compound, space group, functional, effective mass of electrons [mₑ], lab value
Mg5SiSb2, R-3m, r2SCAN+rVV10, 0.23, -
rhombohedral Cr1 Lu1 Se3, "R3c, No. 161", r2SCAN+rVV10, 0.86, -
tetragonal I2 O5 Sc2 Sr3, "I4/mmm, No. 139", r2SCAN+rVV10, 0.85, -
monoclinic Sb1 Se2 Tl1, "C2/c, No. 15", r2SCAN, 0.38, -
CaIn2P2, P-3m1, r2SCAN, 0.34, -
orthorhombic ordered SnSe₀.₅S₀.₅, "Pmn2₁, No. 31", r2SCAN, 0.22, -
tetragonal O4 Rb3 V1, "I4̄2m, No. 121", r2SCAN, 0.87, -
K2ZrTeO6, Fm-3m, r2SCAN, 0.42, -
tetragonal Cd2 I1 Sb1, "I4̄2d, No. 122", r2SCAN+rVV10, 0.12, -
YSnSbO6, P42nm, r2SCAN, 0.35, -
tetragonal Be1 Te2 Zn1, "I4̄2d, No. 122", r2SCAN, 0.38, -
orthorhombic As1 Mg1 Na1, "Pnma, No. 62", r2SCAN, 0.16, -
tetradymite-type Sb₂Te₂Se, -, r2SCAN+rVV10, 0.12, -
chalcopyrite CuAlS2, I-42d, r2SCAN, 0.40, "electron mass 0.12 m_e (single crystal, exciton reflectivity analysis)"
orthorhombic Hg1 O4 Si2, "Imma, No. 74", r2SCAN, 0.71, -
rhombohedral In1 La1 S2, "R3̄m, No. 166", r2SCAN, 1.63, -
Os2HfSn, Fm-3m, PBE, 0.96, -
tetragonal Br1 O1 Sb1, "P4/nmm, No. 129", r2SCAN, 0.37, -
Zr2Ir2SbAs, P-4m2, r2SCAN+rVV10, 0.25, -
trigonal Al2 B2 Na2 O7, "P3̄m1, No. 164", r2SCAN, 0.57, -
Lu3Al5C6, P31m, r2SCAN+rVV10, 0.38, -
anti-CdCl2-type Cs₂O, -, r2SCAN+rVV10, 0.38, -
Li8GeO6, R-3, r2SCAN, 0.68, -
monoclinic Hf1 Li4 N4 Ti1, "P2/m, No. 10", r2SCAN, 0.91, -
K2NaAlH6, Fm-3m, r2SCAN, 0.41, -
hexagonal Kr1 S4 W2, "P6̄m2, No. 187", r2SCAN+rVV10, 0.47, -
orthorhombic As1 Br1 Zr1, "Pmmn, No. 59", r2SCAN+D4, 1.16, -
orthorhombic Bi1 Br1 I2, "Imm2, No. 44", r2SCAN, 0.25, -
brannerite-type ZnV₂O₆, -, r2SCAN, 3.83, -
monoclinic I2 Te1, "C2/m, No. 12", r2SCAN+rVV10, 0.41, -
tetragonal ordered Ga₀.₅Al₀.₅N, "P4̄m2, No. 115", r2SCAN, 0.26, -
rhombohedral Ag1 Nb1 O3, "R3̄, No. 148", r2SCAN, 1.65, -